Computed values

Q: What does GFN1-xTB (tight binding) give for NbMoS₃Se (P3m1, no. 156) (under 4.5 GPa)?
A: The density of electronic states g(E) within roughly 0.2 eV on either side of the Fermi level is 0.749 states/eV per atom.

Q: What does DFT-HSE06 give for PbBaZr₂O₆ (P4/mmm, no. 123) (uniaxial strain ε = +2% along [100])?
A: The calculated electronic band gap is 4.5 eV.

Task: estimate the SevenNet-0 (machine-learned potential) result for FeCuZn₄ (P6/mmm, no. 191).
Answer: heat of formation 0.0 eV atom⁻¹

Task: estimate the GLLB-SC result for GeSi2 (I-4m2) (-2% uniaxial strain along [001]).
Answer: calculated electronic band gap 0.6 eV

Task: estimate the r2SCAN+rVV10 result for Cs2S3 (Cmc21) (+5.4% shear strain between [010] and [001]) (remark: doubtful).
Answer: directional harmonic mean hole mass ⟨1/m_h*⟩⁻¹ 3.155 m0

Q: What does DFT-r2SCAN give for TaOS (Cmmm, no. 65)?
A: The heat of formation is -1.9 eV atom⁻¹.

Q: What does PBE+D3 give for Bi₄Se₃Te₃ (Pm, no. 6) (biaxially strained by +1.5% in the (001) plane) (remark: doubtful: the k-points may have missed a band edge, or a crossing of bands)?
A: The directional harmonic mean hole mass ⟨1/m_h*⟩⁻¹ is 0.957 m0.

Task: estimate the MACE-MPA-0 (machine-learned potential) result for titanium nitride (biaxially strained by +1.5% in the (110) plane).
Answer: strain energy 6.507 meV/atom and ⟨σ_∥⟩ (tension positive) 7.152 GPa